Simulation summary

Q: What does r2SCAN+U give for a random alloy of Ni2Si0.5Fe0.5O4 (Fd-3m)?
A: The site-averaged size of the atomic-sphere spin moment on nickel is 1.51 μB, the site-averaged size of the atomic-sphere spin moment on iron is 3.72 μB and the site-averaged size of the atomic-sphere spin moment on oxygen is 0.10 μB.